RPA@r2SCAN run on CoSiGe in F4̄3m finished: energy of mixing ΔE_mix (reference states: CoSi₂ and CoGe₂, both in space group Fm3̄m) = 34.71 meV/atom